Calculated properties

When Fe2TiAl (Fm-3m) (compare: mixture) is calculated with RPBE against the same mixture relaxed again, the E<sub>RPBE</sub>(compound) − E<sub>RPBE</sub>(competing-phase mixture) is -68 meV/atom. We ran r2SCAN+rVV10 on the (0001) surface of Sr3Ca4Cd4Sb4Te5 (R-3m) and found that its surface energy per unit area is 0.57 J/m^2. When the (100) surface of CaCu3O4 (Pm-3n) is calculated with r2SCAN+U+rVV10, the surface energy per unit area is 1.71 J/m^2. When MnIn(PO<sub>4</sub>)<sub>2</sub> (#2) is calculated with r2SCAN+U, the V/N is 11.5 A^3/atom. We ran r2SCAN+U on a neutral O vacancy in columbite-type NiV2O6 (Pbcn) (O-rich) and found that its formation enthalpy is 2.94 eV. When Hf<sub>7</sub>Ti<sub>2</sub>Ge<sub>2</sub>N<sub>8</sub> (#187) is calculated with DFT-r2SCAN, the G is 139 GPa and the modulus of elasticity in tension is 347 GPa. We ran DFT-r2SCAN on the (100) surface of actinium rhodium silicide AcRh<sub>2</sub>Si<sub>2</sub> (#14) and found that its surface energy per unit area is 1.53 J/m^2. We ran DFT-r2SCAN on the gallium niobium oxide GaNb<sub>2</sub>O<sub>5</sub> (#11) and found that its D<sub>calc</sub> is 4.38 g/cm3, its energy relative to competing phases is 149 meV/atom and its crystal binding energy relative to isolated atoms is 6.13 eV atom⁻¹. We ran r2SCAN+rVV10 on Ga3Al11O18 (R32) (no spin) and found that its D<sub>calc</sub> is 3.57 g/cm3 and its crystal binding energy relative to isolated atoms is 6.12 eV atom⁻¹. We ran DFT-r2SCAN on the thallium hafnium nitride Tl<sub>2</sub>Hf<sub>4</sub>N<sub>3</sub> (#164) and found that its ΔH<sub>f</sub> is -1.21 eV atom⁻¹. In the lab, Li2O (Fm-3m) shows a density of 2.01 g/cm³ (288 to 293 K) and a cohesive energy of 4.01 eV per atom (heats of formation). We ran DFT-r2SCAN on the lithium oxide Li<sub>2</sub>O (#225) and found that its D<sub>calc</sub> is 2.08 g/cm3, its energy relative to competing phases is -734 meV/atom and its crystal binding energy relative to isolated atoms is 3.98 eV atom⁻¹. When the barium gallium nitride Ba<sub>3</sub>Ga<sub>2</sub>N<sub>4</sub> (#52) is calculated with r2SCAN+rVV10, the compression modulus is 84 GPa. When the (111) surface of Ba<sub>3</sub>Pt<sub>7</sub>Au<sub>8</sub> intermetallic (#65) is calculated with DFT-r2SCAN, the surface energy per unit area is 1.17 J/m^2. When the V<sub>O</sub><sup>×</sup> defect in zinc manganese tantalum oxide Zn<sub>3</sub>Mn<sub>2</sub>Ta<sub>6</sub>O<sub>20</sub> (#1) (O-rich) is calculated with r2SCAN+U, the formation enthalpy is 5.19 eV. When V<sub>3</sub>W<sub>13</sub>SnBi intermetallic (#107) is calculated with DFT-r2SCAN, the ΔH<sub>f</sub> is 0.01 eV atom⁻¹. When SrCa<sub>3</sub>Ni<sub>13</sub> intermetallic (#160) is calculated with DFT-r2SCAN, the V/N is 15.2 A^3/atom. We ran DFT-r2SCAN on the manganese cobalt arsenide Mn<sub>2</sub>CoAs<sub>3</sub> (#164) and found that its G is 53 GPa and its modulus of elasticity in tension is 134 GPa. We ran r2SCAN+rVV10 on the thallium gallium aluminum telluride Tl<sub>2</sub>GaAlTe<sub>4</sub> (#121) and found that its ΔH<sub>f</sub> is -0.49 eV atom⁻¹. When the manganese cobalt osmium silicide Mn<sub>7</sub>Co<sub>16</sub>OsSi<sub>8</sub> (#225) is calculated with DFT-r2SCAN, the V/N is 11.1 A^3/atom. When the (100) surface of NbV<sub>3</sub>Re<sub>4</sub> intermetallic (#139) is calculated with DFT-r2SCAN, the WF is 4.79 eV. Measurements on Cs2CrO4 (orthorhombic, Pnma) find a formation enthalpy of -1429 kJ/mol. We ran r2SCAN+U on the cesium chromium oxide Cs<sub>2</sub>CrO<sub>4</sub> (#12) and found that its ΔH<sub>f</sub> is -2.08 eV atom⁻¹. We ran r2SCANh on Cu<sub>8</sub>MgCd<sub>15</sub>In<sub>7</sub>BS<sub>32</sub> (#1) and found that its D<sub>calc</sub> is 4.66 g/cm3 and its energy relative to competing phases is 31 meV/atom. When the (010) surface of Zn<sub>2</sub>BPN<sub>4</sub> (#7) is calculated with DFT-r2SCAN, the ionisation energy is 5.81 eV. We ran a learned potential (on structures that it relaxed and DFT didn't) on the lanthanum cobalt oxide La<sub>2</sub>CoO<sub>4</sub> (#139) (ion: O, by: vacancy, directions: 1) and found that its activation energy for oxygen migration by the vacancy mechanism along the most favourable path, from a machine-learned interatomic potential is 0.54 eV.